Calculations on the Ir-C pair (Ir on Cu's site and interstitial C) in Cu in Fm-3m (108-site supercell) with DFT-r2SCAN (remark: not checked against measurements; only an order of magnitude, with no vibrational entropy) yield a common logarithm of the equilibrium pair formation constant at 100 °C (pairs over the product of unbound solutes, each normalised per host atom, at infinite dilution) of 7.5 and a common logarithm of the equilibrium pair formation constant at 400 °C (pairs over the product of unbound solutes, each normalised per host atom, at infinite dilution) of 4.5.
With DFT-r2SCAN, we obtain for the defect pair formed by two off-centre Cl-on-Ru substitutionals in Ru in #194 (96-atom host supercell) (remark: not checked against measurements; may include binding to the vacancy beside Cl; the two sharing one site, which wasn't tried, may be lower; only an order of magnitude, with no vibrational entropy) a common logarithm of the equilibrium pair formation constant at 100 °C (pairs over the product of unbound solutes, each normalised per host atom, at infinite dilution) of 16.3 and a common logarithm of the equilibrium pair formation constant at 400 °C (pairs over the product of unbound solutes, each normalised per host atom, at infinite dilution) of 9.2.